At the HSE06 level, cubic NaAg3HfS4 (P-43m) shows an average volume per atom of 25.9 Å^3/atom.
According to r2SCAN, Pd15WSe32 (P-1) has an average volume per atom of 20.8 Å^3/atom.
According to r2SCAN, PuNi3-type PrNi3 has an average volume per atom of 15.0 Å^3/atom.
At the r2SCAN+rVV10 level, cubic Y3ScO (Pm-3m) (no spin) shows an average volume per atom of 22.9 Å^3/atom.
According to r2SCAN, orthorhombic Ca3Hg (Pnma) has an average volume per atom of 35.1 Å^3/atom.
At the r2SCAN level, tetragonal SmMg2Si2 (P4/mmm) shows an average volume per atom of 20.6 Å^3/atom.
According to r2SCAN+rVV10, PrCr2Si2C (P4/mmm) has an average volume per atom of 14.6 Å^3/atom.
According to r2SCAN+rVV10, rhombohedral ZnAlAsTe (R3m) has an average volume per atom of 25.2 Å^3/atom.